First-principles data

We ran r2SCAN meta-GGA on tetragonal MoN₈Sc₃Zr₄ (I4/mmm) (remark: the magnetic order is undecided) and found that its magnetic moment is 0.06 μ_B/atom.